Computed values

## monoclinic Mg3Sn4GeO8 in Pm, pressure: 1.5 GPa
r²SCAN0 results
calculated smallest direct gap: 2.151 eV

## hexagonal yttrium oxide in P-3m1
QSGW results
calculated smallest direct gap: 7.314 eV
measured: Y2O3 (Ia-3): band gap = 5.5 eV